First-principles data

r2SCAN + spin-orbit coupling gives LiNbO3-type ZnSnO3 in R3c a spin-splitting energy ΔE (VB) of 0.00 meV and a spin splitting of the conduction band of 0.00 meV.
r²SCAN gives Rh3AuB in R-3m an imaginary dielectric function ε2 (interband only) at 0.5 eV of 166, an imaginary dielectric function ε2 (interband only) at 0.75 eV of 67, an imaginary dielectric function ε2 (interband only) at 1 eV of 38, an imaginary dielectric function ε2 (interband only) at 1.25 eV of 28, an imaginary dielectric function ε2 (interband only) at 1.5 eV of 25 and an imaginary dielectric function ε2 (interband only) at 2 eV of 17.
r²SCAN predicts that RuNb3S6 in P6_322 has an avg. Bader vol. (Ru) of 13.9 Å³, an avg. Bader vol. (Nb) of 13.1 Å³ and an avg. Bader vol. (S) of 20.0 Å³.
r²SCAN gives Pd6PtZn5 in Immm a number of electrons in occupied 4d states per Pd atom of 9.5, an occupied Pd 4d band centre relative to EF of -3.00 eV, a number of electrons in occupied 5d states per Pt atom of 9.3, an occupied Pt 5d band centre relative to EF of -2.70 eV, a number of electrons in occupied 3d states per Zn atom of 10 and an occupied Zn 3d band centre relative to EF of -7.26 eV.
r²SCAN predicts that La3Au2Al7 in R-3m has a mean Bader charge on lanthanum atoms of 1.24 e, a mean Bader charge on gold atoms of -2.20 e and a mean Bader charge on aluminum atoms of 0.10 e.
r²SCAN predicts that CaYIn4 in Pmmm has an avg. Bader vol. (Ca) of 15.3 Å³, an avg. Bader vol. (Y) of 19.0 Å³ and an avg. Bader vol. (In) of 30.2 Å³.
r2SCAN+rVV10 predicts that Rb2ZrSeS2 in Cmcm has a centre of gravity of the occupied S 3p states with respect to the top of the valence band of -1.99 eV.
r2SCAN+U gives Ag6CuF8 in C2/m a saturation magnetic polarisation Js of 0.055 T.
HSE predicts that K2EuTa5O15 in Pbam has a theoretical smallest direct gap of 2.37 eV.
r²SCAN predicts that La2Ni4SnP3 in P-4m2 has a CIELAB lightness L* of 73, a CIELAB a* (+ red, − green) of 1, a CIE 1976 b* coordinate of 3 and a CIE 1976 a,b chroma of 3.
HSE gives NdNpO4 in R-3m (remark: 4f levels left out) a theoretical band gap of 2.34 eV.
r²SCAN gives NaEuPt2P2 in P63/mmc a CIELAB lightness L* of 77, a CIELAB a* (+ red, − green) of -4, a CIE 1976 b* coordinate of 4 and a CIE 1976 a,b chroma of 5.
r2SCAN+rVV10 gives Ba2OS in Pmn2_1 a mean Bader charge on barium atoms of 1.45 e, a mean Bader charge on oxygen atoms of -1.47 e and a mean Bader charge on sulfur atoms of -1.44 e.
r2SCAN+rVV10 predicts that CsAgCl4 in C2/c has a shortest Ag–Cl distance of 2.31 Å and a shortest Cs–Cl distance of 3.49 Å.
r2SCAN+rVV10 predicts that C24H22Cu2I2N4 in P-1 has an E(VB) − E(VB−1) of 0.68 eV.
r²SCAN gives Sr2Au3In4Bi in P-4m2 a Drude plasma frequency of 3.94 eV, an RMS Fermi velocity of 7.14 ×10⁵ m/s, an electrical resistivity times electron MFP of 23.7 ×10⁻¹⁶ Ω m², a minimum plasma energy ħω_p of 2.67 eV, an ωp,max of 4.44 eV and a figure of merit ρλ along the optimal transport axis of 18.9 ×10⁻¹⁶ Ω m².
r²SCAN predicts that Rb3CdZn2F9 in P-3m1 has a DOS effective mass md* of the conduction band of 0.45 m_0, an effective DOS Nc (T = 300 K) of 7.7e+18 cm^-3, an E_CB2 − E_CB1 of 2.94 eV, a hole effective mass mh* of 1.3 m_0, a hole density-of-states effective mass of 8.0 m_0 and a valence band effective density of states Nv at 300 K of 5.6e+20 cm^-3.
r2SCAN+U predicts that K2Fe(HPO4)(H2PO4)F2 in P2_1 has a m*h,b of 3.5 m_0, a mh* (8° from a) of 5.3 m_0 and a hole effective mass at 8° from the c* axis of 29 m_0.
r²SCAN predicts that Ti2Rh3Pd3 in Pmmm has an imaginary dielectric function ε2 (interband only) at 0.5 eV of 35, an imaginary dielectric function ε2 (interband only) at 0.75 eV of 37, an imaginary dielectric function ε2 (interband only) at 1 eV of 29, an imaginary dielectric function ε2 (interband only) at 1.25 eV of 31, an imaginary dielectric function ε2 (interband only) at 1.5 eV of 48 and an imaginary dielectric function ε2 (interband only) at 2 eV of 44.
r2SCAN+rVV10 predicts that LiSr2PuSe4 in P2/m has a volume per atom of 27.4 Å³ per atom.
r²SCAN gives Th3Ir2Ge4 in C2/m a number of electrons in occupied 4s states per Ge atom of 1.3, an occupied Ge 4s band centre relative to EF of -9.04 eV, a number of electrons in occupied 4p states per Ge atom of 2.8 and an occupied Ge 4p band centre relative to EF of -3.19 eV.
r²SCAN predicts that CaPd6In6 in Immm has a formation energy of -0.59 eV atom⁻¹.
r2SCAN+rVV10 gives CsCdSbS3 in P2_1/m a formation energy of -0.80 eV atom⁻¹.
r²SCAN gives ordered NiSb0.5As0.5 in Pbcm an imaginary dielectric function ε2 (interband only) at 0.5 eV of 61, an imaginary dielectric function ε2 (interband only) at 0.75 eV of 40, an imaginary dielectric function ε2 (interband only) at 1 eV of 33, an imaginary dielectric function ε2 (interband only) at 1.25 eV of 27, an imaginary dielectric function ε2 (interband only) at 1.5 eV of 23 and an imaginary dielectric function ε2 (interband only) at 2 eV of 13.
r²SCAN gives ZnPt2RhO6 in Cmmm an ε′(633 nm) of 10 and an absorptive part ε2 of the complex permittivity for 633 nm light of 5.3.
r2SCAN+rVV10 gives Ba2ZrTe2S2 in I4/mmm a DOS effective mass md* of the conduction band of 0.98 m_0, an effective DOS Nc (T = 300 K) of 2.4e+19 cm^-3, an E_CB2 − E_CB1 of 0.67 eV, a hole effective mass mh* of 0.44 m_0, a hole density-of-states effective mass of 0.44 m_0 and a valence band effective density of states Nv at 300 K of 7.4e+18 cm^-3.
HSE06 + spin-orbit coupling predicts that AgTaS3 in Cmcm has a mh* in the heaviest direction of 0.99 m_0, a hole density-of-states effective mass of 0.58 m_0 and a valence band effective density of states Nv at 300 K of 1.1e+19 cm^-3.
r²SCAN gives Ir3Zn2 in R-3m a volume per atom of 13.9 Å³ per atom.
r²SCAN gives Sc6As3TeS2 in C2/m an ε′(633 nm) of 5.8 and an absorptive part ε2 of the complex permittivity for 633 nm light of 6.0.
HSE gives FeSnF4 in P-1 a theoretical band gap of 3.02 eV.
r²SCAN predicts that NaPb2InCl8 in P2/m has a r²SCAN bandgap excluding SOC of 3.04 eV.
r²SCAN predicts that baddeleyite-type tantalum oxynitride has a conduction-band effective mass at 5° from the normal to the (001) plane of 0.78 m_0, an electron effective mass along [010] of 1.1 m_0 and an effective mass of electrons at an angle of 5° to the crystallographic a axis of 1.1 m_0.